DFT results

## Mg6SSe5 (C2/m, No. 12)
DFT-r2SCAN results
remark: doubtful
effective mass of electrons: 0.31 m_e

## Sr2Mn2SnO8 (C2/m), (110) surface, 15.5 Å film
DFT-HSE06 results
VBM depth below vacuum: 5.9 eV

## MoPd12 (Im-3)
MEAM (force field) results
softest optical mode frequency at q = 0 (negative if unstable): 54.64 cm⁻¹

## NbNi4Al5 (P4/mmm, No. 123), neutral Vac_Nb center, 40-atom cell
DFT-r2SCAN results
avg. 1NN radial relaxation around the defect (+ outward, − inward): -0.051 angstrom
maximum atomic displacement in the host lattice: 0.081 angstrom